Calculated properties

Te2O3F2 in P-1 by r²SCAN+rVV10 -> average volume per atom 14.2 Å³ per atom